Simulation summary

| crystal | case | theory | remark | mean static electronic polarizability ⟨α⟩ [Å³] |
|---|---|---|---|---|
| gaseous V(O)Et3 | name: triethyloxovanadium | ωB97M-V without VV10//ωB97X-D3(BJ) | not checked against measurements | 17.9 |
| gaseous Y(NCO)3 | name: tris(isocyanato)yttrium | ωB97M-V without VV10//ωB97X-D3(BJ) | not checked against measurements | 15.4 |
| gaseous ScH(iPr)2 | name: hydridodiisopropylscandium | ωB97M-V without VV10//ωB97X-D3(BJ) | not checked against measurements | 17.7 |
| gaseous VCl3(NHtBu) | name: (tert-butylamido)trichlorovanadium | ωB97M-V without VV10//ωB97X-D3(BJ) | not checked against measurements | 21.0 |
| gaseous Sc(tBu)Cl2 | name: (tert-butyl)dichloroscandium | ωB97M-V without VV10//ωB97X-D3(BJ) | not checked against measurements | 17.0 |
| gaseous Mg(iPr)2 | name: diisopropylmagnesium | ωB97M-V without VV10//ωB97X-D3(BJ) | not checked against measurements | 16.2 |